gaseous PbCl4, name: lead tetrachloride / binary-encounter-Bethe (BEB) theory on G0W0 levels//ωB97X-D3(BJ) (remark: not checked against measurements; too low, as an outer core shell is left out) / total electron ionization cross section at 200 eV 12.1 Å² / total electron ionization cross section at 500 eV 6.83 Å² / total electron ionization cross section at 1000 eV 4.07 Å²
gaseous AsO2(OH), name: hydroxodioxoarsenic / binary-encounter-Bethe (BEB) theory on G0W0 levels//ωB97X-D3(BJ) (remark: not checked against measurements) / total electron ionization cross section at 200 eV 6.72 Å² / total electron ionization cross section at 500 eV 4.17 Å² / total electron ionization cross section at 1000 eV 2.58 Å²
gaseous WF5(OEt), name: ethoxopentafluorotungsten / binary-encounter-Bethe (BEB) theory on G0W0 levels//ωB97X-D3(BJ) (remark: not checked against measurements) / total electron ionization cross section at 200 eV 14.8 Å² / total electron ionization cross section at 500 eV 9.54 Å² / total electron ionization cross section at 1000 eV 6.01 Å²